We ran r²SCAN+U on Co2OF3 (Cmcm) and found that its other spins edge below the valence band top is 0.12 eV and its other spins edge above the conduction band bottom is 2.24 eV.

When NpPbF6 (Fm-3m) is calculated with r²SCAN+U, the other spins edge below the valence band top is 1.04 eV and the other spins edge above the conduction band bottom is 0.34 eV.

We ran r²SCAN+U on InPuBr4 (C2/c) and found that its other spins edge below the valence band top is 0.13 eV and its other spins edge above the conduction band bottom is 1.71 eV.

We ran r²SCAN+U on Pu3AcTl2O12 (C2/m) and found that its other spins edge below the valence band top is 0.00 eV and its other spins edge above the conduction band bottom is 0.12 eV.

When NpMnBr6 (R-3) is calculated with r²SCAN+U, the other spins edge below the valence band top is 0.42 eV and the other spins edge above the conduction band bottom is 1.01 eV.

When Fe2Rb7O8 (P21/c) is calculated with r²SCAN+U, the other spins edge below the valence band top is 0.71 eV and the other spins edge above the conduction band bottom is 1.42 eV.

When AmSr2K3O6 (C2/m) is calculated with DFT (r2SCAN), the other spins edge below the valence band top is 1.03 eV and the other spins edge above the conduction band bottom is 1.70 eV.

We ran r²SCAN+U on VMgBaF6 (P-31c) and found that its other spins edge below the valence band top is 5.19 eV and its other spins edge above the conduction band bottom is 0.20 eV.